Simulation summary

CuSb2F12 (P-1), (100) surface, ending in F over F; r²SCAN+rVV10; sphere-integrated magnetisation of the outermost copper atoms: 0.79 Bohr magnetons
Ag2MnTeO6 (R3), (0001) surface, ending in Ag over 3 O and Te, from the bulk band edges; r²SCAN+U; ionization potential (IP): 5.24 eV